DFT results

formula; space group; case; functional; remark; result
the reaction Ru(Me-amd)(CO)* → Ru(CO)* + Me-amd* on Ru(10-11); -; Me-amd: N,N'-dimethylacetamidinate; optB88-vdW//rev-vdW-DF2; "the same calculation in rev-vdW-DF2 missed its lab check; close to its periodic image, so may depend on the cell's size"; activation barrier relative to the adsorbed reactant 0.38 eV
Co + Zr system (two neutral atoms in free space); -; b = 0 trajectory on the lowest electronic state found, as a function of relative translational energy; scalar-relativistic CCSD(T); not checked against measurements; "apsis of the collision at 1 eV 1.572 Å; apsis of the collision at 3 eV 1.508 Å; apsis of the collision at 10 eV 1.375 Å; apsis of the collision at 300 eV 0.795 Å; apsis of the collision at 1000 eV 0.595 Å; apsis of the collision at 3000 eV 0.4145 Å"
reactant complex of the gas-phase abstraction Pt(MeCp)(CH3)3 + CH3 → Pt(MeCp)(CH2)(CH3)2 + CH4; -; spin doublet; ωB97X-D3(BJ); -; "r_C–H (bond cleaved in the reaction) 1.10 Å; C-H Mayer bond order (bond broken by the reaction) 0.95; C–H separation for the bond created by the reaction 2.99 Å; Mayer bond index of the C-H bond that the reaction creates 0.00"
4H-SiC; P63mc; P_C-F_C complex, polytype 4H, defect charge +1, local symmetry C1; r2SCAN; -; "d(F–Si) at the defect 1.631 Å; net μ_spin 1 μ_B"
amorphous In-Ga-Zn-O (In:Ga:Zn = 2:1:1); -; "12 O atoms (those within 4 Å of the defect) at an O vacancy (charge 0; the missing O was bonded to 1 In, 1 Ga and 2 Zn; nearest metals In at 1.5 Å, Ga at 1.8 Å, Zn at 1.8 Å, Zn at 2.8 Å and Ga at 3.7 Å)"; r2SCAN; "not checked against measurements; a learned potential made the glass"; site-averaged initial-state O 1s CLBE shift relative to the same sites without the defect 0.05 eV
the reaction Mo((CH3)3CNH)(NH2)* → Mo((CH3)3CNH)(NH)* + H* on Mo/N-terminated β-Mo2N(001); -; -; harmonic transition-state theory on RPBE//rev-vdW-DF2; -; log10 of the site-normalized backward rate constant in s⁻¹ at unit coverages, 300 °C 1.8
Si–O bond-breaking reaction in aqueous HF etching of As-doped oxide, modeled by the SiF3-OAs(OH)2 cluster; -; 3 extra explicit H2O, [etchant] = 1 M, associative pathway; r2SCAN-D4/SMD//B3LYP-D4; this method missed its lab check; "relative Gibbs energy of the pre-reactive complex (25 °C, separated reactants as zero) 14.8 kJ mol⁻¹; relative Gibbs energy of TS1 (Si-F bond forming and H transfer, 25 °C, separated reactants taken as zero) 33.6 kJ mol⁻¹; G_rel of the 1st intermediate (adduct, T = 25 °C, referenced to separated reactants) -13.2 kJ mol⁻¹; ΔG(separated reactants → transition state 2) for forming the Si–O bond at 25 °C 16.7 kJ mol⁻¹; relative free energy at 25 °C of the adduct formed as the second intermediate, with the sum of the isolated reactants set to zero 2.0 kJ mol⁻¹; Gibbs free energy change for forming the third intermediate (adduct) from the isolated reactants at 25 °C -8.4 kJ mol⁻¹"
the reactant complex of the gas-phase silylation AlH(CH3)2 + Si2Cl6 → Al(SiCl3)(CH3)2 + SiHCl3; -; singlet; ωB97X-D3(BJ); -; "r_Al–H (bond cleaved in the reaction) 1.62 Å; Al-H Mayer bond order (bond broken by the reaction) 0.73; Si–Si distance (breaking bond) 2.32 Å; Si–Si Mayer bond order (breaking bond) 0.91; Al–Si separation for the bond created by the reaction 3.25 Å; Mayer bond index of the Al-Si bond that the reaction creates 0.06"
Pb2ZrTiO6; R3m; In_Pb center, at the 3a Wyckoff position with 9 O nearest neighbours, average distance 2.77 Å; HSE06; -; "r_min(In–O), charge state q = +1 2.26 Å; magnitude of the In displacement from its lattice site for defect charge +1 0.18 Å; r_min(In–O), charge state q = -1 2.62 Å; magnitude of the In displacement from its lattice site for defect charge -1 0.10 Å"
gaseous C2Cl4; -; name: tetrachloroethylene; PBE0-D3(BJ)//ωB97X-D3(BJ); not checked against measurements; vertical detachment energy of the anion 2.96 eV
HfO2:Sr (Pca2₁, 3.12% cation-site substitution, 1.56% of O sites vacant for charge balance); -; (111) growth plane, +1% biaxial strain, disorder represented by a single quasi-random Hf31SrO63 supercell; r2SCAN+rVV10; not checked against measurements; "mean strain-clamped static permittivity, electronic plus ionic 22.0; static dielectric constant normal to the film at fixed strain 21.4; average high-frequency dielectric constant ε∞ 4.67; ε11^S (static, a = long axis) 19.6; static relative permittivity εr along the b axis at constant strain 23.3; static dielectric tensor component ε33 at fixed strain, with 3 along the polar axis c 23.0"
(010) slab in vacuum with 9 cation layers cleaved from bulk θ-Al2O3 (space group C2/m); -; indexed with a = 11.8 Å, b = 2.9 Å, c = 5.6 Å, no adsorbates; LDA on r2SCAN+rVV10 geometries; not checked against measurements; "surface energy (mean of both faces) 2.1 J/m2; energy relative to the bulk α (corundum, R-3c) phase 603.8 meV per cation; energy of the crystal that it was cut from relative to the bulk α (corundum, R-3c) phase 127.8 meV per cation; absolute vacuum-level difference between the two surfaces 0.00 eV"
a-SiO2 with an OH site density of 4.1 sites/nm²; -; "reaction O-H* + MoO2Cl2 → O-MoO2Cl* + HCl at a full inhibitor layer of hexamethyldisilazane (bound by SiMe3(NHSiMe3) + H* → SiC3H9* + SiC3H11N; 2.8 per nm²), less one molecule per cell,, supercell area 1.45 nm², p_gas = 10 Pa"; transition-state theory on r2SCAN+rVV10; "not checked against measurements; one patch of a glass that a learned potential made; the slab has a lower form; with estimated vibrations"; "log10(net TOF / s⁻¹) at 250 °C, without competing reactions -2.1; log10(net TOF / s⁻¹) at 400 °C, without competing reactions -1.7; log10(net TOF / s⁻¹) at 550 °C, without competing reactions -1.4"
reaction Rh(C2H4)2(acac)(g) + 9/4 HCHO(g) → Rh(s) + 7/2 C2H4(g) + 17/4 CO(g) + 11/4 H2(g); -; acac: acetylacetonate; r2SCAN+rVV10//rev-vdW-DF2; this method missed its lab check, putting depositions too far uphill; "reaction energy without zero-point or thermal corrections 5.19 eV; free energy change of the reaction at 200 °C, 1 bar of each gas -0.69 eV; free energy change of the reaction at 300 °C, 1 bar of each gas -1.74 eV; free energy change of the reaction at 400 °C, 1 bar of each gas -2.78 eV"
formation of the H⁺ fragment ion from gaseous GeH2Br⁺ by neutral loss of GeHBr; -; -; ωB97M-V//ωB97X-D3(BJ); not checked against measurements; ΔE of dissociation at 0 K 7.47 eV
amorphous Si3N4 film surface with NH2 and NH site densities of 4.3 and 4.3 nm⁻², respectively; -; "reaction [C2H2N3]* + Ru(EtCp)2 → EtCp* + [C2H2N3]Ru(EtCp) (Ru(EtCp)2 = bis(ethylcyclopentadienyl)ruthenium) at a full inhibitor layer of 1,2,4-triazole (bound by triazole + NH2* → C2H2N3* + NH3; 3.4 per nm²), less one molecule per cell,, supercell area 1.16 nm², p_gas = 10 Pa"; transition-state theory on rev-vdW-DF2//r2SCAN+rVV10; "not checked against measurements; from a constrained structure, not a true saddle; its edge-sharing tetrahedra may be unusually reactive; one patch of a glass that a learned potential made; the slab has a lower form; with estimated vibrations"; log10(k/s⁻¹) from the adsorbed state at 250 °C -38.1